First-principles data

Calculations on Ru substituting for Rh in ScRh2NiB [P4/mmm] (1 in 12) with r2SCAN+rVV10 yield a DOS near E_F (about ±0.4 eV) of 0.405 states/eV per atom.